Simulation summary

TiSbSe4 (#12), isolated sheet, 1-layer slab
functional: DFT (LDA)
density of states within about 0.2 eV of the Fermi level: 0.414 states/eV per atom

CoPd2Al3 (#123), (110) surface plane, 6.2 Å thin film
functional: DFT-HSE06
density of states within about 0.2 eV of the Fermi level: 0.304 states/eV per atom
spin polarisation near the Fermi level: -8.54 %
largest spin moment on one atom: 1.637 μB

BaYIn2 (#123), (110) surface plane, 8.3 Å thin film
functional: DFT-r2SCAN
density of states within about 0.2 eV of the Fermi level: 0.556 states/eV per atom

Sr2PtSn6 (P-3m1), (0001) surface, 18.0 Å film
functional: DFT (LDA)
remark: doubtful: the cells may differ in a second way, such as a distortion that only some of them made, so their differences needn't come from the stated change
density of states within about 0.2 eV of the Fermi level: 0.602 states/eV per atom

V2Ni13 (#2), (001) surface plane, 12.3 Å thin film
functional: HISS
density of states within about 0.2 eV of the Fermi level: 0.504 states/eV per atom

Ti3In2 (#166)
functional: DFT-r2SCAN
density of states within about 0.2 eV of the Fermi level: 0.687 states/eV per atom
spin polarisation near the Fermi level: -31.16 %
largest spin moment on one atom: 0.872 μB

CeCoSb2 (#129)
functional: DFT (LDA)
density of states within about 0.2 eV of the Fermi level: 1.079 states/eV per atom
spin polarisation near the Fermi level: -4.74 %
largest spin moment on one atom: 0.936 μB

Ag4In5 (#12)
functional: DFT (LDA)
density of states within about 0.2 eV of the Fermi level: 0.338 states/eV per atom

BaIrRhSi2 (#119)
functional: DFT-r2SCAN
density of states within about 0.2 eV of the Fermi level: 0.228 states/eV per atom

HfV2Ga4 (I4/mmm), (101) surface, 12.0 Å film
functional: DFT-HSE06
density of states within about 0.2 eV of the Fermi level: 0.366 states/eV per atom

WCu4Al3 (P4/mmm), (110) surface, 9.7 Å film
functional: AM05
remark: doubtful
density of states within about 0.2 eV of the Fermi level: 0.272 states/eV per atom

alpha-iron, (110) surface plane, 5.9 Å thin film
functional: DFT (LDA)
density of states within about 0.2 eV of the Fermi level: 1.572 states/eV per atom
spin polarisation near the Fermi level: 21.56 %
largest spin moment on one atom: 2.164 μB
magnetocrystalline anisotropy (positive for an easy axis): 0.208 meV/atom
magnetocrystalline anisotropy per area of the film (positive for an easy axis): 1.866 mJ/m²
orbital moment of the most magnetic element: 0.046 μB